Computed values

hydrogen interstitial in low-density a-InGaZnO4 with a density of 5.53 g cm⁻³, N = 168 atoms, sample 4 | DD-PBE0 (remark: a learned potential made the glass; the activation energy is too high, to judge by measurements; corrected for the glass's own relaxation) | Em (long-range, from the deepest site), q = +1: 1.35 eV